Computed values

a-InGaZnO4 at a low density of 4.75 g/cm³, Ga atom (bonded to 4 O; 2.75 Å from the defect) at an O vacancy (charge +2; the missing O was bonded to 1 In, 1 Ga and 1 Zn; nearest metals In at 2.3 Å, Zn at 2.4 Å, Ga at 2.7 Å, Zn at 2.9 Å and Zn at 3.5 Å) by r²SCAN (remark: not checked against measurements; a learned potential made the glass; includes a lasting rearrangement of the glass; without the cell's charged background, about 0.2 eV higher per unit of positive charge; with the core hole its sign may differ) => Ga 1s binding energy shift in the initial-state approximation, relative to the Ga mean in the pristine film 0.59 eV, initial-state Ga 1s core-level shift (CLS) from the same atom's binding energy in the pristine structure 0.55 eV